[DD-PBE0 on HSE06 geometries] baddeleyite (zirconium dioxide), Ga dopant on a Zr site neighboring a Sc dopant on a Zr site (Ga_Zr–Sc_Zr), charge -1, spin 1/2, about C1 symmetry, nucleus: Zr with 7 O at 2.05 to 2.27 Å, 3.68 Å from the atom with the most spin (remark: this charge is never the stable one): ⁹¹Zr quadrupole coupling constant CQ = -24.5 MHz, ∫(ρ↑ − ρ↓) dV over the atom's Voronoi cell = -0.001 electrons